DFT results

We ran r2SCAN on an O atom (bonded to 1 In, 1 Ga and 1 Zn; 2.78 Å from the defect) at an O vacancy holding one H (charge -1; as H on metal; the missing O was bonded to 1 In, 2 Ga and 1 Zn; nearest metals Ga at 1.8 Å, In at 2.5 Å, Ga at 2.5 Å, Zn at 2.7 Å and Zn at 2.9 Å) in low-density a-InGaZnO₄ (ρ = 5.53 g/cm³) (remark: such values missed their lab check; a learned potential made the glass; it may ionize in a larger cell; metals trap two of the electrons, and in HSE06 such forms are almost never as stable as charge +1; includes a lasting rearrangement of the glass) and found that its ¹⁷O C_Q is 5.03 MHz and its η (EFG) is 0.50.